Relaxed structures from a DFT study of an N vacancy near the interface of pseudomorphic Al0.5Ga0.5N on GaN(0001)

They can include metastable forms and reference structures, such as a clean host or a free molecule. Learned potentials proposed many of the starting structures, and made any amorphous part.

A periodic cell (Al40Ga120N159, net moment 1 μB), relaxed in r2SCAN:
319
Lattice="12.7344 0 0 0 11.0283 0 0 0 25.6158" pbc="T T T"
N 4.739 4.577 0.638
N 3.166 1.818 0.698
N 6.356 1.833 0.72
N 9.536 1.833 0.681
N 12.72 1.83 0.733
N 1.568 4.59 0.697
N 7.942 4.593 0.676
N 11.127 4.591 0.732
N 3.174 7.348 0.722
N 6.357 7.347 0.675
N 9.544 7.35 0.727
N 12.722 7.342 0.683
N 1.581 10.098 0.733
N 4.763 10.103 0.68
N 7.951 10.107 0.728
N 11.131 10.101 0.682
Ga 4.764 0.907 1.339
Ga 7.951 0.92 1.348
Ga 11.12 0.908 1.34
Ga 3.162 3.664 1.321
Ga 6.344 3.68 1.314
Ga 9.526 3.668 1.339
Ga 1.577 6.43 1.34
Ga 4.767 6.416 1.315
Ga 7.943 6.427 1.334
Ga 6.351 9.181 1.335
Ga 12.716 9.177 1.341
Ga 1.573 0.907 1.361
Ga 12.715 3.667 1.361
Ga 11.136 6.43 1.354
Ga 3.181 9.186 1.35
Ga 9.545 9.189 1.351
N 1.581 0.913 3.311
N 4.765 0.913 3.296
N 7.949 0.917 3.302
N 11.129 0.913 3.299
N 3.172 3.671 3.284
N 6.351 3.677 3.279
N 9.536 3.671 3.297
N 12.723 3.671 3.31
N 1.581 6.429 3.298
N 4.768 6.422 3.279
N 7.948 6.429 3.293
N 11.134 6.43 3.307
N 3.178 9.185 3.304
N 6.355 9.184 3.294
N 9.543 9.188 3.305
N 12.722 9.183 3.3
Ga 3.175 1.835 3.931
Ga 6.356 1.839 3.924
Ga 9.54 1.834 3.937
Ga 12.721 1.831 3.938
Ga 1.584 4.591 3.932
Ga 4.763 4.59 3.925
Ga 7.943 4.591 3.926
Ga 11.128 4.591 3.935
Ga 3.179 7.344 3.925
Ga 6.356 7.345 3.925
Ga 9.54 7.348 3.933
Ga 12.726 7.348 3.939
Ga 1.583 10.1 3.935
Ga 4.768 10.105 3.936
Ga 7.947 10.105 3.931
Ga 11.133 10.105 3.939
N 3.177 1.836 5.889
N 6.36 1.838 5.884
N 9.544 1.836 5.893
N 12.727 1.835 5.894
N 1.586 4.592 5.889
N 4.768 4.592 5.884
N 7.95 4.592 5.885
N 11.134 4.593 5.892
N 3.179 7.348 5.885
N 6.359 7.349 5.885
N 9.543 7.35 5.891
N 12.728 7.349 5.894
N 1.585 10.105 5.892
N 4.769 10.107 5.891
N 7.951 10.107 5.889
N 11.136 10.107 5.894
Ga 1.586 0.916 6.525
Ga 4.77 0.918 6.522
Ga 7.95 0.917 6.523
Ga 11.135 0.917 6.528
Ga 3.177 3.674 6.524
Ga 6.359 3.674 6.523
Ga 9.542 3.675 6.524
Ga 12.727 3.674 6.525
Ga 1.587 6.43 6.524
Ga 4.769 6.43 6.523
Ga 7.951 6.43 6.521
Ga 11.135 6.431 6.527
Ga 3.178 9.186 6.524
Ga 6.361 9.187 6.523
Ga 9.543 9.188 6.526
Ga 12.728 9.188 6.528
N 1.588 0.918 8.484
N 4.772 0.919 8.479
N 7.954 0.919 8.482
N 11.139 0.919 8.483
N 3.18 3.676 8.48
N 6.363 3.676 8.482
N 9.546 3.676 8.481
N 12.731 3.676 8.484
N 1.589 6.433 8.48
N 4.771 6.432 8.482
N 7.955 6.433 8.479
N 11.139 6.433 8.485
N 3.18 9.189 8.483
N 6.364 9.189 8.479
N 9.547 9.19 8.484
N 12.731 9.19 8.483
Ga 3.182 1.839 9.115
Ga 6.362 1.837 9.117
Ga 9.548 1.839 9.116
Ga 12.73 1.837 9.119
Ga 1.59 4.596 9.116
Ga 4.771 4.594 9.118
Ga 7.956 4.596 9.115
Ga 11.138 4.594 9.118
Ga 3.179 7.351 9.118
Ga 6.365 7.352 9.114
Ga 9.546 7.351 9.118
Ga 12.733 7.352 9.116
Ga 1.588 10.108 9.119
Ga 4.773 10.11 9.114
Ga 7.954 10.108 9.117
Ga 11.14 10.11 9.117
N 3.185 1.841 11.071
N 6.364 1.839 11.076
N 9.553 1.841 11.072
N 12.732 1.838 11.078
N 1.594 4.598 11.071
N 4.773 4.596 11.076
N 7.961 4.598 11.071
N 11.141 4.595 11.077
N 0.003 7.355 11.072
N 3.181 7.353 11.077
N 6.369 7.355 11.07
N 9.549 7.352 11.077
N 1.589 10.11 11.078
N 4.777 10.112 11.07
N 7.956 10.11 11.076
N 11.145 10.112 11.073
Ga 1.593 0.922 11.707
Ga 4.773 0.92 11.715
Ga 7.96 0.922 11.704
Ga 11.142 0.92 11.717
Ga 0.002 3.679 11.706
Ga 3.182 3.677 11.716
Ga 6.369 3.679 11.704
Ga 9.55 3.677 11.715
Ga 1.59 6.434 11.716
Ga 4.777 6.436 11.705
Ga 7.957 6.434 11.714
Ga 11.145 6.436 11.706
Ga -0.001 9.191 11.717
Ga 3.185 9.193 11.706
Ga 6.365 9.192 11.714
Ga 9.552 9.193 11.705
N 1.627 0.942 13.66
N 4.747 0.905 13.681
N 7.994 0.942 13.658
N 11.117 0.905 13.684
N 0.037 3.698 13.66
N 3.156 3.662 13.682
N 6.403 3.698 13.658
N 9.525 3.662 13.682
N 1.564 6.418 13.682
N 7.932 6.42 13.68
N 4.81 6.456 13.658
N 11.179 6.455 13.66
N 3.218 9.214 13.66
N 6.338 9.178 13.681
N 9.586 9.213 13.658
N 12.708 9.176 13.685
Ga 0.007 1.844 14.282
Al 3.188 1.843 14.266
Ga 6.371 1.842 14.276
Al 9.556 1.842 14.264
Al 1.597 4.599 14.266
Ga 4.781 4.6 14.276
Al 7.965 4.6 14.261
Ga 11.15 4.599 14.279
Al 0.006 7.356 14.267
Ga 3.187 7.358 14.277
Al 6.372 7.358 14.261
Ga 9.557 7.357 14.275
Ga 1.597 10.116 14.281
Al 4.779 10.115 14.266
Ga 7.964 10.114 14.275
Al 11.148 10.113 14.265
N 3.157 1.827 16.162
N 9.525 1.824 16.159
N 0.039 1.862 16.244
N 6.401 1.859 16.235
N 1.568 4.581 16.162
N 4.813 4.619 16.234
N 7.936 4.582 16.155
N 11.184 4.617 16.239
N 6.342 7.342 16.156
N 12.711 7.337 16.163
N 3.217 7.376 16.236
N 9.589 7.375 16.233
N 1.627 10.136 16.241
N 4.747 10.1 16.162
N 7.996 10.132 16.234
N 11.117 10.095 16.161
Al 1.607 0.931 16.813
Ga 4.769 0.924 16.813
Al 7.97 0.927 16.799
Ga 11.142 0.92 16.806
Al 0.018 3.686 16.812
Ga 3.184 3.678 16.809
Al 6.382 3.684 16.794
Ga 9.552 3.676 16.803
Ga 1.592 6.429 16.814
Al 4.787 6.446 16.795
Ga 7.959 6.436 16.8
Al 11.156 6.441 16.802
Ga -0.001 9.19 16.808
Al 3.194 9.2 16.803
Ga 6.364 9.195 16.804
Al 9.562 9.198 16.799
N 8.002 0.947 18.692
N 1.644 0.954 18.712
N 0.057 3.706 18.711
N 6.42 3.7 18.684
N 4.82 6.471 18.685
N 11.188 6.46 18.695
N 3.226 9.219 18.696
N 9.594 9.217 18.693
N 4.743 0.916 18.778
N 11.12 0.905 18.766
N 3.169 3.67 18.767
N 9.533 3.663 18.761
N 1.571 6.411 18.777
N 7.936 6.424 18.758
N 6.34 9.187 18.762
N 12.712 9.175 18.768
Ga 0.015 1.848 19.341
Ga 6.383 1.85 19.333
Al 9.554 1.841 19.333
Ga 4.804 4.614 19.318
Al 7.969 4.601 19.325
Ga 11.163 4.606 19.334
Al 0.007 7.351 19.339
Ga 3.2 7.364 19.334
Al 6.374 7.363 19.325
Ga 9.568 7.363 19.332
Ga 1.608 10.121 19.337
Al 4.775 10.119 19.339
Ga 7.974 10.122 19.333
Al 11.146 10.111 19.335
Al 3.189 1.865 19.367
Al 1.617 4.59 19.366
N 9.52 1.822 21.226
N 7.949 4.585 21.214
N 12.712 7.328 21.233
N 6.35 7.356 21.215
N 4.74 10.105 21.233
N 11.113 10.089 21.227
N 0.032 1.857 21.3
N 3.154 1.867 21.28
N 6.403 1.862 21.294
N 1.601 4.561 21.277
N 11.189 4.617 21.293
N 4.865 4.651 21.256
N 3.22 7.379 21.295
N 9.593 7.376 21.293
N 1.628 10.135 21.296
N 7.998 10.137 21.294
Al 6.4 3.689 21.846
Al 4.801 6.462 21.847
Al 1.595 0.929 21.872
Ga 4.764 0.932 21.877
Al 7.966 0.928 21.865
Ga 11.134 0.914 21.868
Al 0.013 3.676 21.87
Ga 9.554 3.676 21.862
Ga 1.597 6.422 21.878
Ga 7.959 6.437 21.858
Al 11.154 6.436 21.866
Al 3.189 9.199 21.868
Ga 6.364 9.202 21.864
Al 9.559 9.197 21.865
Ga 12.731 9.184 21.865
Ga 3.267 3.729 22.008
N 6.43 3.694 23.738
N 4.826 6.494 23.738
N 1.577 0.885 23.76
N 4.692 0.931 23.838
N 7.979 0.942 23.76
N 11.091 0.887 23.826
N 9.502 3.653 23.821
N 12.707 3.68 23.759
N 1.563 6.358 23.838
N 7.924 6.421 23.817
N 11.17 6.447 23.762
N 12.688 9.139 23.824
N 3.209 9.201 23.763
N 6.325 9.191 23.823
N 9.578 9.21 23.76
Ga 4.753 4.591 24.249
Al 3.075 1.804 24.431
Ga 6.354 1.85 24.385
Al 9.533 1.834 24.398
Ga 12.718 1.829 24.397
Al 1.519 4.518 24.428
Al 7.952 4.601 24.394
Ga 11.112 4.597 24.396
Ga 3.189 7.339 24.387
Al 12.727 7.323 24.403
Al 6.369 7.366 24.394
Ga 9.552 7.358 24.39
Ga 1.577 10.073 24.397
Al 4.754 10.115 24.399
Ga 7.959 10.119 24.392
Al 11.132 10.096 24.399

A periodic cell (Al40Ga120N159, net moment 1 μB), relaxed in r2SCAN:
319
Lattice="12.7344 0 0 0 11.0283 0 0 0 25.6158" pbc="T T T"
N 3.181 1.873 0.619
N 0.003 1.847 0.719
N 9.553 1.846 0.681
N 6.374 1.852 0.726
N 1.603 4.597 0.67
N 7.97 4.606 0.686
N 11.153 4.604 0.725
N 0.007 7.357 0.678
N 3.194 7.367 0.728
N 6.377 7.372 0.687
N 9.56 7.362 0.727
N 1.597 10.121 0.723
N 4.775 10.125 0.675
N 7.967 10.123 0.726
N 11.145 10.115 0.678
N 4.813 4.626 0.788
Ga 1.602 0.939 1.33
Ga 4.771 0.937 1.318
Ga 7.968 0.932 1.349
Ga 11.139 0.922 1.335
Ga 0.011 3.684 1.344
Ga 3.203 3.697 1.329
Ga 9.554 3.682 1.337
Ga 1.599 6.444 1.335
Ga 7.96 6.441 1.341
Ga 11.154 6.444 1.349
Ga 3.193 9.207 1.348
Ga 6.368 9.206 1.338
Ga 9.56 9.202 1.349
Ga 12.733 9.196 1.336
Ga 6.393 3.69 1.363
Ga 4.795 6.464 1.368
N 1.602 0.932 3.287
N 4.772 0.931 3.28
N 7.965 0.928 3.303
N 11.146 0.925 3.293
N 0.009 3.685 3.297
N 3.187 3.682 3.29
N 6.381 3.682 3.317
N 9.556 3.683 3.297
N 1.596 6.439 3.292
N 7.962 6.441 3.3
N 11.15 6.442 3.303
N 4.783 6.452 3.319
N 0.003 9.197 3.294
N 3.189 9.202 3.301
N 6.369 9.202 3.297
N 9.557 9.199 3.303
Ga 0.005 1.845 3.926
Ga 3.188 1.849 3.933
Ga 6.369 1.843 3.932
Ga 9.556 1.847 3.935
Ga 1.599 4.602 3.933
Ga 4.782 4.604 3.927
Ga 7.968 4.604 3.941
Ga 11.148 4.602 3.931
Ga 0.006 7.36 3.934
Ga 3.186 7.364 3.937
Ga 6.375 7.366 3.942
Ga 9.556 7.36 3.933
Ga 1.595 10.12 3.926
Ga 4.779 10.123 3.931
Ga 7.963 10.118 3.933
Ga 11.147 10.117 3.935
N 0.003 1.843 5.884
N 3.186 1.844 5.888
N 6.368 1.841 5.89
N 9.554 1.844 5.891
N 1.596 4.601 5.889
N 4.778 4.601 5.888
N 7.964 4.602 5.896
N 11.147 4.6 5.889
N 0.004 7.358 5.89
N 3.184 7.359 5.893
N 6.372 7.36 5.896
N 9.555 7.358 5.891
N 1.594 10.117 5.885
N 4.778 10.117 5.888
N 7.962 10.115 5.89
N 11.146 10.115 5.89
Ga 1.594 0.925 6.524
Ga 4.777 0.925 6.526
Ga 7.961 0.924 6.525
Ga 11.146 0.924 6.523
Ga 0.003 3.681 6.523
Ga 3.187 3.682 6.524
Ga 6.369 3.681 6.523
Ga 9.555 3.681 6.526
Ga 1.594 6.438 6.526
Ga 4.777 6.439 6.524
Ga 7.963 6.439 6.528
Ga 11.146 6.438 6.525
Ga 0.003 9.196 6.523
Ga 3.185 9.198 6.524
Ga 6.369 9.198 6.526
Ga 9.553 9.195 6.525
N 1.592 0.921 8.482
N 4.775 0.922 8.481
N 7.959 0.921 8.483
N 11.143 0.922 8.479
N 0 3.678 8.482
N 3.184 3.678 8.479
N 6.367 3.678 8.482
N 9.552 3.678 8.482
N 1.592 6.435 8.481
N 4.775 6.436 8.482
N 7.96 6.436 8.483
N 11.143 6.435 8.483
N 0.001 9.193 8.479
N 3.183 9.193 8.482
N 6.367 9.194 8.481
N 9.551 9.192 8.483
Ga -0.001 1.839 9.117
Ga 3.185 1.841 9.115
Ga 6.366 1.84 9.117
Ga 9.552 1.841 9.115
Ga 1.593 4.597 9.114
Ga 4.775 4.597 9.117
Ga 7.96 4.598 9.115
Ga 11.142 4.596 9.118
Ga 0.001 7.355 9.115
Ga 3.183 7.354 9.116
Ga 6.368 7.355 9.115
Ga 9.55 7.354 9.119
Ga 1.591 10.111 9.117
Ga 4.776 10.112 9.116
Ga 7.958 10.111 9.118
Ga 11.144 10.112 9.114
N 3.184 1.838 11.07
N 6.363 1.836 11.075
N 9.551 1.838 11.07
N 12.73 1.836 11.075
N 1.592 4.595 11.07
N 4.771 4.593 11.075
N 7.959 4.595 11.07
N 11.138 4.593 11.076
N 3.179 7.35 11.075
N 9.547 7.35 11.077
N 0 7.352 11.07
N 6.368 7.352 11.07
N 1.587 10.107 11.075
N 4.776 10.109 11.071
N 7.955 10.107 11.076
N 11.143 10.11 11.07
Ga 1.591 0.919 11.703
Ga 4.772 0.917 11.714
Ga 7.958 0.919 11.704
Ga 11.138 0.917 11.714
Ga -0.001 3.676 11.703
Ga 3.18 3.674 11.714
Ga 6.367 3.676 11.704
Ga 9.546 3.674 11.715
Ga 1.588 6.431 11.714
Ga 4.775 6.433 11.704
Ga 7.955 6.431 11.715
Ga 11.142 6.433 11.705
Ga 3.183 9.189 11.703
Ga 6.364 9.187 11.715
Ga 9.55 9.19 11.704
Ga 12.73 9.188 11.714
N 1.619 0.933 13.656
N 4.741 0.897 13.68
N 7.987 0.934 13.657
N 11.107 0.897 13.68
N 0.027 3.691 13.656
N 3.149 3.654 13.68
N 6.395 3.691 13.656
N 9.515 3.655 13.682
N 1.557 6.411 13.681
N 4.803 6.447 13.656
N 7.924 6.411 13.682
N 11.17 6.447 13.658
N 3.212 9.203 13.656
N 6.333 9.167 13.681
N 9.579 9.205 13.657
N 12.699 9.168 13.68
Al 3.18 1.834 14.261
Ga 6.365 1.837 14.275
Al 9.547 1.835 14.264
Ga 12.731 1.836 14.273
Al 1.588 4.591 14.262
Ga 4.773 4.592 14.275
Al 7.954 4.591 14.265
Ga 11.14 4.592 14.276
Ga 3.182 7.347 14.276
Al 6.363 7.347 14.265
Ga 9.548 7.349 14.276
Al 12.731 7.347 14.263
Ga 1.589 10.105 14.272
Al 4.772 10.104 14.261
Ga 7.956 10.106 14.275
Al 11.139 10.105 14.262
N 3.146 1.811 16.156
N 9.512 1.814 16.159
N 0.023 1.85 16.231
N 6.393 1.852 16.233
N 1.553 4.569 16.157
N 4.799 4.605 16.232
N 7.918 4.569 16.162
N 11.166 4.606 16.235
N 6.327 7.324 16.161
N 12.696 7.325 16.159
N 3.209 7.36 16.235
N 9.575 7.363 16.235
N 1.616 10.117 16.23
N 4.738 10.081 16.155
N 7.983 10.121 16.234
N 11.104 10.084 16.158
Al 1.588 0.913 16.791
Ga 4.765 0.906 16.798
Al 7.957 0.916 16.8
Ga 11.129 0.909 16.803
Al -0.001 3.673 16.8
Ga 3.17 3.664 16.802
Al 6.362 3.674 16.806
Ga 9.536 3.666 16.807
Ga 1.579 6.42 16.806
Al 4.774 6.424 16.806
Ga 7.945 6.421 16.807
Al 11.141 6.429 16.8
Al 3.183 9.185 16.796
Ga 6.354 9.177 16.803
Al 9.549 9.187 16.799
Ga 12.721 9.178 16.802
N 1.613 0.926 18.682
N 7.987 0.933 18.694
N 0.029 3.69 18.695
N 6.385 3.693 18.703
N 4.802 6.434 18.703
N 11.17 6.445 18.694
N 3.213 9.201 18.689
N 9.579 9.203 18.693
N 4.744 0.888 18.753
N 11.102 0.894 18.762
N 3.141 3.642 18.757
N 9.508 3.652 18.768
N 1.555 6.403 18.766
N 7.921 6.405 18.766
N 6.33 9.159 18.762
N 12.694 9.162 18.76
Ga 0.001 1.835 19.329
Al 3.172 1.818 19.312
Ga 6.368 1.838 19.334
Al 9.539 1.829 19.333
Al 1.588 4.578 19.339
Al 7.94 4.585 19.341
Ga 11.144 4.591 19.337
Ga 3.187 7.347 19.334
Al 6.355 7.336 19.335
Ga 9.551 7.349 19.334
Al 12.724 7.339 19.33
Ga 1.593 10.103 19.327
Al 4.767 10.095 19.327
Ga 7.96 10.107 19.333
Al 11.132 10.099 19.33
Ga 4.755 4.579 19.366
N 3.141 1.755 21.185
N 9.508 1.814 21.225
N 1.552 4.566 21.232
N 7.903 4.567 21.235
N 6.324 7.317 21.225
N 12.692 7.322 21.222
N 4.74 10.071 21.219
N 11.101 10.084 21.223
N 0.024 1.85 21.292
N 6.391 1.854 21.297
N 4.756 4.584 21.337
N 11.166 4.604 21.301
N 3.21 7.365 21.294
N 9.576 7.365 21.297
N 1.612 10.108 21.288
N 7.984 10.123 21.295
Al 1.585 0.902 21.846
Ga 4.765 0.898 21.838
Ga 1.582 6.422 21.848
Al 7.955 0.92 21.865
Ga 11.126 0.911 21.86
Al 0.005 3.674 21.866
Al 6.341 3.677 21.886
Ga 9.528 3.668 21.866
Al 4.768 6.422 21.876
Ga 7.942 6.423 21.867
Al 11.141 6.429 21.864
Al 3.184 9.185 21.86
Ga 6.356 9.173 21.862
Al 9.549 9.19 21.864
Ga 12.717 9.175 21.858
Ga 3.117 3.578 21.985
N 1.605 0.915 23.745
N 4.743 0.905 23.803
N 11.105 0.906 23.821
N 7.989 0.953 23.76
N 0.059 3.706 23.766
N 6.37 3.719 23.78
N 9.511 3.663 23.826
N 1.565 6.43 23.811
N 7.928 6.422 23.827
N 4.831 6.502 23.762
N 11.18 6.455 23.759
N 3.218 9.22 23.756
N 6.339 9.186 23.822
N 9.586 9.217 23.759
N 12.692 9.166 23.819
Al 3.165 1.791 24.332
Ga 0.002 1.844 24.385
Al 9.544 1.844 24.398
Ga 6.367 1.864 24.39
Al 1.601 4.638 24.399
Ga 4.7 4.643 24.434
Al 7.941 4.604 24.404
Ga 11.146 4.603 24.391
Ga 3.203 7.365 24.391
Al 6.377 7.37 24.404
Ga 9.557 7.361 24.391
Al 12.727 7.354 24.395
Ga 1.589 10.095 24.388
Al 4.774 10.11 24.392
Ga 7.966 10.126 24.389
Al 11.137 10.113 24.396

A periodic cell (Al40Ga120N159, charge +1), relaxed in r2SCAN:
319
Lattice="12.7344 0 0 0 11.0283 0 0 0 25.6158" pbc="T T T"
N 3.179 1.842 0.661
N 6.368 1.837 0.72
N 9.546 1.837 0.677
N 12.732 1.839 0.724
N 1.591 4.592 0.661
N 4.757 4.586 0.687
N 7.95 4.593 0.674
N 11.141 4.597 0.721
N 6.359 7.347 0.674
N 3.181 7.356 0.72
N 9.548 7.352 0.722
N 12.729 7.352 0.676
N 1.592 10.113 0.722
N 4.771 10.108 0.676
N 7.957 10.108 0.723
N 11.138 10.109 0.678
Ga 4.781 0.91 1.345
Ga 11.129 0.913 1.343
Ga 3.175 3.674 1.338
Ga 6.368 3.676 1.341
Ga 9.538 3.671 1.341
Ga 1.584 6.445 1.345
Ga 4.775 6.436 1.341
Ga 7.95 6.429 1.339
Ga 6.362 9.183 1.34
Ga 12.722 9.19 1.343
Ga 1.583 0.919 1.357
Ga 7.965 0.918 1.353
Ga 12.725 3.673 1.357
Ga 11.141 6.438 1.354
Ga 3.188 9.196 1.355
Ga 9.552 9.192 1.352
N 1.592 0.921 3.299
N 4.768 0.918 3.291
N 7.957 0.92 3.301
N 11.138 0.918 3.295
N -0.001 3.678 3.299
N 3.176 3.674 3.283
N 6.361 3.678 3.29
N 9.544 3.675 3.293
N 1.586 6.43 3.291
N 4.772 6.429 3.29
N 7.953 6.432 3.292
N 11.141 6.434 3.301
N 3.182 9.19 3.301
N 6.361 9.188 3.293
N 9.549 9.191 3.302
N 12.73 9.19 3.295
Ga 3.181 1.838 3.941
Ga 6.364 1.839 3.934
Ga 9.548 1.839 3.941
Ga 12.729 1.837 3.938
Ga 1.589 4.595 3.941
Ga 4.77 4.594 3.935
Ga 7.954 4.596 3.936
Ga 11.136 4.596 3.937
Ga 3.181 7.35 3.935
Ga 6.364 7.35 3.936
Ga 9.546 7.352 3.937
Ga 12.73 7.353 3.941
Ga 1.588 10.107 3.938
Ga 4.774 10.108 3.941
Ga 7.955 10.108 3.937
Ga 11.139 10.11 3.941
N 3.181 1.839 5.89
N 6.363 1.839 5.887
N 9.548 1.838 5.892
N 12.732 1.838 5.889
N 1.59 4.595 5.89
N 4.771 4.594 5.886
N 7.955 4.595 5.888
N 11.14 4.595 5.889
N 3.181 7.352 5.887
N 6.363 7.351 5.888
N 9.547 7.352 5.89
N 12.732 7.352 5.891
N 1.589 10.11 5.89
N 4.773 10.11 5.891
N 7.955 10.109 5.89
N 11.14 10.11 5.892
Ga 1.589 0.919 6.531
Ga 4.773 0.92 6.529
Ga 7.955 0.919 6.529
Ga 11.14 0.919 6.53
Ga 3.181 3.677 6.531
Ga 6.363 3.676 6.529
Ga 9.547 3.676 6.529
Ga 12.731 3.676 6.53
Ga 1.59 6.434 6.53
Ga 4.772 6.433 6.529
Ga 7.955 6.433 6.528
Ga 11.139 6.433 6.53
Ga 3.181 9.19 6.529
Ga 6.365 9.19 6.529
Ga 9.547 9.19 6.53
Ga 12.732 9.191 6.53
N 1.589 0.92 8.485
N 4.773 0.92 8.482
N 7.956 0.92 8.484
N 11.141 0.92 8.483
N 3.181 3.677 8.483
N 6.364 3.677 8.484
N 9.548 3.677 8.482
N 12.732 3.677 8.485
N 1.59 6.434 8.482
N 4.772 6.433 8.484
N 7.956 6.434 8.481
N 11.14 6.434 8.485
N 3.181 9.19 8.484
N 6.365 9.191 8.482
N 9.548 9.191 8.485
N 12.732 9.191 8.483
Ga 3.183 1.839 9.12
Ga 6.364 1.838 9.121
Ga 9.549 1.84 9.119
Ga 12.731 1.838 9.122
Ga 1.591 4.596 9.12
Ga 4.772 4.595 9.122
Ga 7.957 4.596 9.118
Ga 11.139 4.595 9.121
Ga -0.001 7.353 9.119
Ga 3.18 7.352 9.122
Ga 6.366 7.353 9.118
Ga 9.547 7.352 9.121
Ga 1.589 10.109 9.122
Ga 4.774 10.11 9.119
Ga 7.955 10.109 9.121
Ga 11.142 10.111 9.119
N 3.184 1.841 11.074
N 6.363 1.838 11.079
N 9.552 1.841 11.074
N 12.731 1.838 11.08
N 1.593 4.598 11.074
N 4.771 4.595 11.08
N 7.959 4.597 11.073
N 11.139 4.595 11.079
N 0.001 7.355 11.074
N 3.18 7.352 11.08
N 6.367 7.354 11.073
N 9.547 7.352 11.079
N 1.588 10.109 11.08
N 4.776 10.112 11.074
N 7.955 10.109 11.079
N 11.144 10.112 11.074
Ga 1.592 0.922 11.708
Ga 4.772 0.919 11.717
Ga 7.959 0.921 11.706
Ga 11.139 0.92 11.717
Ga 0 3.678 11.707
Ga 3.18 3.676 11.718
Ga 6.367 3.678 11.707
Ga 9.547 3.676 11.717
Ga 1.588 6.433 11.718
Ga 4.775 6.435 11.707
Ga 7.955 6.433 11.716
Ga 11.143 6.435 11.707
Ga 3.184 9.193 11.708
Ga 6.364 9.191 11.717
Ga 9.551 9.193 11.706
Ga 12.731 9.19 11.717
N 1.623 0.94 13.663
N 4.744 0.904 13.686
N 7.99 0.94 13.661
N 11.112 0.904 13.686
N 0.032 3.697 13.663
N 3.152 3.66 13.687
N 6.398 3.697 13.662
N 9.52 3.661 13.685
N 1.561 6.417 13.686
N 7.927 6.417 13.684
N 4.806 6.454 13.662
N 11.175 6.454 13.662
N 3.215 9.211 13.663
N 6.335 9.175 13.685
N 9.582 9.211 13.66
N 12.704 9.174 13.686
Ga 0.002 1.842 14.278
Al 3.184 1.841 14.265
Ga 6.368 1.841 14.276
Al 9.551 1.841 14.263
Al 1.592 4.598 14.265
Ga 4.776 4.598 14.276
Al 7.959 4.598 14.264
Ga 11.144 4.598 14.276
Al 0.001 7.354 14.265
Ga 3.184 7.355 14.277
Al 6.367 7.355 14.263
Ga 9.552 7.355 14.274
Ga 1.593 10.113 14.277
Al 4.776 10.112 14.265
Ga 7.96 10.112 14.274
Al 11.143 10.112 14.263
N 3.152 1.823 16.165
N 9.519 1.822 16.161
N 0.032 1.859 16.243
N 6.396 1.858 16.24
N 1.56 4.579 16.166
N 4.805 4.615 16.24
N 7.927 4.578 16.162
N 11.175 4.614 16.24
N 6.334 7.336 16.162
N 12.704 7.336 16.164
N 3.213 7.372 16.241
N 9.581 7.372 16.236
N 1.622 10.132 16.241
N 4.743 10.095 16.164
N 7.989 10.129 16.236
N 11.111 10.093 16.161
Al 1.599 0.926 16.803
Ga 4.767 0.918 16.805
Al 7.965 0.924 16.796
Ga 11.136 0.918 16.8
Al 0.007 3.683 16.803
Ga 3.177 3.675 16.802
Al 6.372 3.682 16.798
Ga 9.544 3.674 16.8
Ga 1.585 6.43 16.805
Al 4.78 6.439 16.798
Ga 7.952 6.432 16.799
Al 11.147 6.439 16.797
Al 3.188 9.196 16.797
Ga 6.361 9.189 16.799
Al 9.556 9.195 16.796
Ga 12.727 9.189 16.801
N 1.634 0.947 18.707
N 7.996 0.942 18.693
N 0.043 3.702 18.707
N 6.402 3.7 18.698
N 4.811 6.455 18.698
N 11.179 6.457 18.695
N 3.219 9.214 18.696
N 9.587 9.214 18.693
N 4.742 0.907 18.774
N 11.113 0.904 18.765
N 3.155 3.662 18.772
N 9.521 3.661 18.765
N 1.562 6.414 18.775
N 7.928 6.418 18.763
N 6.336 9.175 18.764
N 12.705 9.176 18.766
Ga 0.007 1.845 19.329
Al 3.183 1.848 19.339
Ga 6.38 1.844 19.325
Al 9.549 1.838 19.327
Al 1.598 4.593 19.339
Ga 4.783 4.602 19.326
Al 7.958 4.597 19.326
Ga 11.151 4.604 19.328
Ga 3.193 7.362 19.326
Al 6.366 7.353 19.326
Ga 9.559 7.36 19.326
Al 12.729 7.354 19.327
Ga 1.601 10.117 19.328
Al 4.773 10.109 19.326
Ga 7.968 10.116 19.326
Al 11.139 10.11 19.326
N 9.517 1.82 21.223
N 7.926 4.577 21.222
N 6.333 7.333 21.222
N 12.698 7.337 21.224
N 4.742 10.091 21.223
N 11.107 10.092 21.223
N 3.156 1.838 21.258
N 0.033 1.86 21.298
N 6.403 1.857 21.293
N 1.575 4.574 21.258
N 4.811 4.617 21.305
N 11.179 4.616 21.296
N 3.215 7.377 21.294
N 9.582 7.372 21.293
N 1.625 10.136 21.297
N 7.992 10.129 21.292
Ga 4.782 0.91 21.847
Ga 1.583 6.446 21.848
Al 1.593 0.927 21.855
Al 7.968 0.92 21.858
Ga 11.132 0.916 21.857
Al 0.003 3.678 21.855
Ga 3.197 3.686 21.913
Al 6.381 3.676 21.852
Ga 9.543 3.672 21.854
Al 4.781 6.447 21.852
Ga 7.952 6.43 21.855
Al 11.145 6.439 21.858
Al 3.189 9.199 21.857
Ga 6.364 9.186 21.854
Al 9.555 9.194 21.859
Ga 12.723 9.193 21.852
N 1.625 0.946 23.756
N 4.758 0.884 23.813
N 7.996 0.938 23.755
N 11.109 0.904 23.82
N 0.034 3.696 23.756
N 6.394 3.69 23.751
N 9.51 3.655 23.817
N 1.549 6.439 23.814
N 7.922 6.41 23.817
N 4.8 6.451 23.751
N 11.176 6.456 23.757
N 3.219 9.215 23.756
N 6.335 9.162 23.816
N 9.586 9.212 23.756
N 12.695 9.181 23.816
Al 3.195 1.695 24.422
Ga 6.386 1.836 24.392
Al 9.546 1.836 24.397
Ga 12.729 1.839 24.398
Ga 4.777 4.597 24.354
Al 7.953 4.597 24.396
Ga 11.12 4.606 24.391
Al 1.469 4.68 24.422
Al 6.369 7.346 24.396
Ga 3.19 7.365 24.392
Ga 9.549 7.359 24.389
Al 12.71 7.372 24.398
Ga 1.589 10.095 24.392
Al 4.784 10.085 24.398
Ga 7.965 10.109 24.389
Al 11.132 10.113 24.398
